GFN1-xTB (tight binding) gives ordered Sn0.375Ge0.625 [P-4m2] (+1.5% biaxial strain parallel to (110)) a volume of 27.5 A^3/atom.

PBEsol gives IrRhPt10 [I4/mmm] a volume of 14.8 A^3/atom.

r2SCAN predicts that Mg3S2Se [R3m] has a volume of 23.8 A^3/atom.

HSE06 gives HfZr2Co3Zn3In3 [Imm2] (+1.5% biaxial strain parallel to (001)) a volume of 16.2 A^3/atom.